Calculated properties

When P-3m1 Sc2C(0001) on I41/amd YPO4(100) is calculated with r2SCAN+rVV10 with HSE06 band edges (remark: this method failed a lab check: a barrier's change between two metals on one substrate), the electron barrier is 2.78 eV and the hole barrier is 5.09 eV.

When a film of AlInAs2(112) [zincblende (110)] on SiO2(100) [P41212] is calculated with r2SCAN+rVV10 with HSE06 band edges, the valence offset (film less substrate) is 3.16 eV and the conduction offset (film less substrate) is -2.99 eV.

When Si3Ge(210) [diamond structure (310)] covered by Ti(10-10) is calculated with r2SCAN+rVV10 (remark: this method failed a lab check: work of separation), the work of separation is 3.94 J/m².

When a film of HgCdTe2(100) [zincblende (110)] on InGaSb2(100) [zincblende (110)], coincidence cell 3 is calculated with r2SCAN+rVV10 (remark: not checked against measurements), the valence offset (film less substrate) is -0.51 eV and the conduction offset (film less substrate) is -0.31 eV.